Computed values

crystal & symmetry & system & theory & remark & result \\
\hline
subsurface interstitial H under the Al-terminated NiAl(100) surface & - & 1.5 H atoms/nm², most stable site 2.15 to 4.3 Å deep & r²SCAN+rVV10 on rescaled rev-vdW-DF2 geometries & the same calculation in rev-vdW-DF2 missed its lab check on pure metals & energy relative to H on the surface 1.33 eV \\
bare (100) face of MgO & - & surface Mg atom (bonded to 5 O, and to F of the adsorbate; level with the adsorbate-free surface's top heavy atom) beside intact adsorbed hexafluoroacetylacetone (enol), coverage = 0.71/nm2 & r²SCAN ΔSCF on r²SCAN+rVV10 geometries & its lab check passed, but had no case like this; at best metastable, as a reacted form is lower; a bond of the surface opens & core-level Mg 2p3/2 binding-energy shift (relative to the substrate's own line) 1.00 eV; initial-state part of the Mg 2p3/2 shift (relative to the substrate's own line) 0.76 eV; final-state (screening) part of the Mg 2p3/2 shift (relative to the substrate's own line) 0.24 eV \\
β-Ga2O3(001) capped with amorphous SiO2 & - & model's 12 O atoms bonded to one Ga and one Si in the amorphous SiO2 in a stack & PBEsol on HSE06 geometries & atoms' shifts narrowly missed their lab check; one small model of the interface; includes this model's interface dipole & mean initial-state O 1s binding-energy shift (relative to the mean line inside the β-Ga2O3) -1.02 eV; lowest initial-state O 1s binding-energy shift (relative to the mean line inside the β-Ga2O3) -1.40 eV; highest initial-state O 1s binding-energy shift (relative to the mean line inside the β-Ga2O3) -0.75 eV \\
gas-phase DEA channel WF5(NiPr2) + e⁻ → WF5⁻ + NiPr2 & - & - & B2GP-PLYP-D3(BJ)//ωB97X-D3(BJ) & not checked against measurements & thermochemical threshold energy at 0 K 1.06 eV \\
gas-phase dissociative electron attachment e⁻ + WMe6 → WMe5 + CH3⁻ & - & - & CCSD(T)//ωB97X-D3(BJ) & not checked against measurements & thermochemical threshold energy at 0 K 1.52 eV \\
bixbyite In2O3 & #206 & Co replacing In, q = -1, S = 3/2, 6-fold coordinated In site with a mean O–In distance of 2.19 Å, approximate C2 symmetry & PBEsol on HSE06 geometries & - & net spin on all the Co atoms 2.67 electrons; net spin on all the In atoms -0.03 electrons; net spin on all the O atoms 0.36 electrons \\
amorphous oxide with a metal composition of In:Ga:Zn = 1:2:1 & - & O atom (neighbours Ga at 1.82 Å (which has 4 O), Ga at 1.85 Å (4 O), In at 2.30 Å (4 O); 3.62 Å from the defect) at an O vacancy (charge 0; the missing O was bonded to 1 In and 3 Ga; nearest metals Ga at 1.4 Å, In at 2.0 Å, Ga at 2.3 Å, Ga at 2.6 Å and Ga at 3.5 Å) & r²SCAN & such values missed their lab check; a learned potential made the glass & quadrupole coupling C_Q of ¹⁷O 5.78 MHz; field-gradient asymmetry η 0.72 \\
amorphous GaZnO_x (Ga/Zn = 2/1) & - & O atom (bonded to 2 Ga and 1 Zn; 3.64 Å from the defect) (the higher in coupling of 2 such) at interstitial H (charge -1; as H on metal; nearest metals Zn at 1.6 Å, Ga at 1.9 Å, Ga at 2.9 Å, Ga at 2.9 Å and Ga at 3.0 Å) & r²SCAN & such values missed their lab check; a learned potential made the glass; usually not the lowest form at this charge & quadrupole coupling C_Q of ¹⁷O 4.79 MHz; field-gradient asymmetry η 0.46 \\
surface step Co(CH2CHCH2)(CO)3* + H* → Co(CO)3* + CH3CHCH2* on the Co/Si-terminated CoSi(100) surface at a preadsorbed H coverage of 15.4 nm⁻² & - & slab cell with a surface area of 1.56 nm² & r²SCAN+rVV10//rev-vdW-DF2 & the same calculation in rev-vdW-DF2 missed its lab check on clean surfaces' barriers; an adsorbed state may be short-lived; the barrier may be too low, as DFT didn't follow the whole path; only an estimate, as no saddle converged; the slab's lower magnetic state isn't used; further bonds break past the saddle & activation barrier from the separately adsorbed reactants 1.20 eV \\
monoclinic ZrO2 & #14 & native Zr interstitial, total spin moment of 1 μB in the +1 charge state and 0 μB in the 0 charge state & HSE06 & the host also self-traps holes; such energies were too low in their lab check & vertical emission energy if radiative (hole capture at charge 0) 3.93 eV; vertical photoionization energy (hole release from charge +1) 5.13 eV \\
α-cristobalite SiO2(101) with 4.9 single silanols per nm² & - & reaction O-Sn(OMe)3* + NH3 → O-Sn(NH2)(OMe)2* + MeOH (co-reactant's ligand exchange; following O-H* + Sn(OMe)4 → O-Sn(OMe)3* + MeOH; the grafted Sn is bonded to one O and one OH of the surface), 1.63 nm² cell & transition-state theory on r²SCAN+rVV10 & this method missed its lab check on barriers; the products lie above the transition state & log10 of the rate constant of crossing the barrier in s⁻¹ (from the adsorbed state, 100 °C) 5.3; log10 of the rate constant of crossing the barrier in s⁻¹ (from the adsorbed state, 200 °C) 6.9; log10 of the rate constant of crossing the barrier in s⁻¹ (from the adsorbed state, 300 °C) 8.0; log10 of the rate constant of crossing the barrier in s⁻¹ (from the adsorbed state, 400 °C) 8.8 \\
gas-phase abstraction Ru(EtCp)(dmpd) + F → Ru(cyclo[C(CHCH3)CHCHCHCH])(dmpd) + HF & - & dmpd: 2,4-dimethylpentadienyl & transition-state theory with Eckart tunneling on PBE0-D3(BJ)//ωB97X-D3(BJ) & not checked against measurements; in ωB97M-V at 300 °C it's limited by collisions, so only an upper bound; overstated, as the saddle lies below the reactants & log10 of the rate constant in cm³ molecule⁻¹ s⁻¹ (100 °C, high-pressure limit) -9.3; log10 of the rate constant in cm³ molecule⁻¹ s⁻¹ (200 °C, high-pressure limit) -9.2; log10 of the rate constant in cm³ molecule⁻¹ s⁻¹ (300 °C, high-pressure limit) -9.2; log10 of the rate constant in cm³ molecule⁻¹ s⁻¹ (400 °C, high-pressure limit) -9.2 \\
solution-phase reaction S(O)2(OH)(OOH) + GeH3(GeH3) → H2SO4 + GeH2(OH)(GeH3) (solvent: water) & - & in pure water, 1 M undissociated molecules, continuum solvation only & LC-ωPBE-D3(BJ)/SMD//B3LYP-D4 & checked against only a few measurements & Gibbs energy of reaction at 25 °C -379.7 kJ/mol \\
wurtzite ZnO & P63mc & Li on Zn's site next to Na on Zn's site, charge -1, spin 1/2, about C1 symmetry, nucleus: O with 1 Li at 1.93 Å and 3 Zn at 1.93 to 1.95 Å, 2.92 Å from the atom with the most spin & r²SCAN on HSE06 geometries & in a test radical the isotropic part was over 25% off the all-electron value & isotropic ¹⁷O hyperfine coupling a -11.9 MHz; axial ¹⁷O hyperfine coupling b (A∥ = a + 2b) -12.6 MHz \\
F⁻-mediated splitting of Si(OSiH3)(OH)2-OSiH3 (SiO2 model cluster) at its Si–O bond under aqueous conditions & - & 2 additional explicit water molecules, 1 M etchant, associative mechanism & B3LYP-D4/C-PCM & this method missed its lab check & Gibbs energy rise at 25 °C (between the two points that set ωB97M-V's barrier) 62.8 kJ/mol \\
Sb_4 cluster on Ru(0001) with a 1/4 ML (2×2) O overlayer in hcp hollow sites & - & before reaction with the surface & RPBE & the same calculation in r2SCAN+rVV10 missed its lab check & energy of the heaped or upright form less the flat-lying form 1.52 eV \\
the reaction Mo(NH2)I2* → Mo(HI)(NH)I* on Mo/N-terminated β-Mo2N(001) & - & - & harmonic transition-state theory on RPBE//rev-vdW-DF2 & the program warned about an electronic state & log10 of the forward rate constant in s⁻¹ (200 °C) -10.2; log10 of the forward rate constant in s⁻¹ (300 °C) -5.9; log10 of the forward rate constant in s⁻¹ (400 °C) -3.0; log10 of the backward rate constant in s⁻¹ (300 °C) 7.2 \\
gas-phase protolysis Ru(CH3)Cp(CO)2 + CH3OH → Ru(CH3O)Cp(CO)2 + CH4 & - & - & ωB97M-V//ωB97X-D3(BJ) & - & Eckart tunneling factor at the highest transition state (100 °C) 3.7; Eckart tunneling factor at the highest transition state (200 °C) 2.1; Eckart tunneling factor at the highest transition state (300 °C) 1.6; Eckart tunneling factor at the highest transition state (400 °C) 1.4 \\
Ga_Al defect near the Al2O3-on-Al0.25Ga0.75N(0001) interface & - & 3.1 Å into the amorphous Al2O3 from interface 2, the N face, (000-1), of Al0.25Ga0.75N against Al2O3, at a site bonded to 4 O, Fermi level at the VBM of Al0.25Ga0.75N, against α-Ga and fcc Al & HSE06 & one site in one model; a hybrid's energy for a metal is a doubtful reference; not checked against measurements & formation energy (charge 0) 3.15 eV \\
β-Si3N4 & P63/m & Ir on Si's site, charge 0, spin 1/2, about Cs symmetry, nucleus: N with 2 Si at 1.69 to 1.71 Å and 1 Ir at 1.97 Å, 1.97 Å from the atom with the most spin, mean of 2 alike & PBEsol on HSE06 geometries & - & isotropic ¹⁴N hyperfine coupling a 3.92 MHz; axial ¹⁴N hyperfine coupling b (A∥ = a + 2b) 4.78 MHz; quadrupole coupling eQVzz/h of ¹⁴N -2.48 MHz; net spin on the atom (in its Voronoi cell) 0.096 electrons \\
amorphous In-Ga-Zn oxide (In:Ga:Zn = 3:2:1) & - & Ga atom (bonded to 4 O; 2.74 Å from the defect) at interstitial H (charge +1; as a hydroxyl; nearest metals In at 2.6 Å, In at 2.6 Å, Ga at 2.6 Å, Ga at 2.7 Å and In at 3.0 Å) & r²SCAN & not checked against measurements; a learned potential made the glass; without the cell's charged background, about 0.2 eV higher per unit of positive charge; with the core hole its sign may differ & initial-state Ga 1s binding-energy shift (relative to its element's mean in the defect-free film) -0.24 eV; initial-state Ga 1s binding-energy shift (relative to the same atom without the defect) 0.22 eV \\
HF2⁻-mediated Ge–O bond scission in the GeO2 model cluster Ge(OGeH3)2(OH)-OGeH3 in water & - & 3 additional explicit water molecules, 1 M etchant, associative mechanism & ωB97M-V/C-PCM//B3LYP-D4 & this method missed its lab check; the change with temperature is unreliable & log10 of the Eyring rate per bond in s⁻¹ (80 °C, 1 mol/L of etchant) 6.2 \\
CH3CH(CH3)CH3 on aluminum-terminated D0₂₃-structured ZrAl3(110) & - & - & rev-vdW-DF2 & this method missed its lab check on binding energies & harmonic free energy of adsorption at 10 Pa (200 °C) 0.72 eV; harmonic free energy of adsorption at 10 Pa (300 °C) 0.93 eV; harmonic free energy of adsorption at 10 Pa (400 °C) 1.14 eV \\
the reaction HCOOH* → CHOH* + O* on Ir(111) precovered with 1.9 (Cp) per nm² & - & 1.61 nm² cell & rev-vdW-DF2 & this method missed its lab check on clean surfaces' barriers; the layer has a lower arrangement that the search missed; any barrier to entering the layer is left out & energy of the transition state relative to the gas-phase reactant 0.17 eV \\